## substitutional lanthanum at the Hf site in the 180° polarization domain wall lying on (010) in Pca2_1 HfO₂, tetragonal pattern maintained, polar layers aligned, -2% biaxial strain orthogonal to the polar axis, defect charge q = -1, located at (0, 0, 0) of the non-polar parent cell, one defect per 52 Å² of wall, oxygen staying within its cation tetrahedron as the wall moves
r2SCAN on r2SCAN+rVV10 geometries results
remark: not checked against measurements
barrier for the same area of wall without the defect: 0.190 eV